Calculated properties

Q: What does harmonic transition-state theory on RPBE//rev-vdW-DF2 give for the reaction Ni(dmap)2* → Ni(CH3N(CH3)CHCH(CH3)O)(dmap)* + H* on Ni/Si-terminated NiSi(111) precovered with 5.2 Cl per nm² (1.54 nm² cell, dmap: 1-dimethylamino-2-propoxide) (remark: the layer rearranges into a higher form than its reference, and a lower one may exist; the search may have missed a lower arrangement of the layer; may be too fast, as any rise to the separated fragments isn't counted)?
A: The log10 of the reactive sticking coefficient at 300 °C, neglecting site blocking by the layer is -20.7.

Q: What does r²SCAN molecular dynamics give for the recoil ejection of WO from the surface of initially clean W(110) with 4.7 O atoms added per nm² (kick along the outward normal to the group WO as a whole with ligands that it shared with its neighbours, which has 10 W-W, 1 W-O and 2 O-W bonds to the surface and whose W lies 1.15 Å below the highest atom, 0.85 nm² cell at 0 K, one trajectory after a recoil of 16.07 eV, the departing fragment being the kicked atoms with any ligands that hung on them, less any that have broken away)?
A: The upward displacement of the departing fragment at t = 133.54 fs is 3.54 Å, the upward displacement of the departing fragment at t = 166.64 fs is 4.02 Å and the upward displacement of the departing fragment at t = 207.06 fs is 4.51 Å.

Q: What does G0W0@ωB97X-D3(BJ)//ωB97X-D3(BJ) give for gaseous Cu(dmap) (name: (1-dimethylamino-2-propoxo)copper) (remark: not checked against measurements)?
A: The binding energy of occupied level 19, counted from the highest, with levels of like energy grouped is 20.4 eV, the binding energy of occupied level 20, counted from the highest, with levels of like energy grouped is 22.4 eV, the binding energy of occupied level 21, counted from the highest, with levels of like energy grouped is 23.6 eV, the binding energy of occupied level 22, counted from the highest, with levels of like energy grouped is 23.7 eV, the binding energy of occupied level 23, counted from the highest, with levels of like energy grouped is 28.1 eV and the binding energy of occupied level 24, counted from the highest, with levels of like energy grouped is 29.3 eV.

Task: estimate the r²SCAN+rVV10 result for an O atom (in OH; bonded to H, and to Ge of the surface) of the adsorbed product of the step H2O → OH* + H* (H2O dissociates at a bond to H) on bare Ge(100), with buckled dimers (p(2×2)) (coverage 0.78 per nm²) (remark: the product may have lower forms).
Answer: d(O–H) 0.96 Å, d(O–Ge_surf) 1.80 Å and height above the topmost non-hydrogen atom of the adsorbate-free surface 1.2 Å

Q: What does optB88-vdW//rev-vdW-DF2 give for Si2H6 adsorbed on the Si-terminated TaSi2(10-12) surface pre-covered by 7.9 Br nm⁻² (1.53 nm² cell) (remark: the same calculation in rev-vdW-DF2 missed its lab check on clean surfaces; the surface itself rearranges; it may split as it lands; an adsorbate has partly split; the layer has a lower arrangement that the search missed; may include a further rebuilding of the surface; it binds differently on the clean surface)?
A: The ΔE_ads relative to the clean surface (positive = weaker adsorption) is 0.76 eV.

Q: What does r²SCAN on r²SCAN+rVV10 geometries give for an isolated slab with 6 metal-atom layers built from bulk ferroelectric Pca21 ZrO2 in the (111) orientation (polar axis c, with 1 × (OH⁻ added on the positive face and H⁺ added on the negative face), doped with 1 Ti for Zr per 46 Å² cell, dopants in the outermost cation layer at the polarization's positive face) (remark: the same calculation in r2SCAN+rVV10 missed its lab check)?
A: The Ti seg. energy vs. mid-film position (favorable when negative) is -0.324 eV per Ti.

Task: estimate the r²SCAN result for F on O's site next to P on Si's site in ZrSiO4 (space group I41/amd) (charge 0, Cs symmetry, atom: the defect's F, with 2 Zr and 2 O as neighbours).
Answer: Einstein frequency along the stiffest axis (all other atoms fixed) 462 1/cm, ν̃_E (intermediate-stiffness axis, all other atoms fixed) 350 1/cm and ν̃_E (softest axis, all other atoms fixed) 189 1/cm

Task: estimate the r²SCAN result for a Zn atom (bonded to 4 O; 2.49 Å from the defect) at interstitial H (charge +1; as a hydroxyl; nearest metals Zn at 2.4 Å, Zn at 2.5 Å, In at 2.6 Å, Zn at 2.6 Å and Zn at 3.0 Å) in amorphous oxide of In and Zn in the atomic ratio 2:1 (remark: such values missed their lab check; a learned potential made the glass).
Answer: zinc-67 quadrupolar coupling C_Q 15.4 MHz and EFG asymmetry parameter η 0.52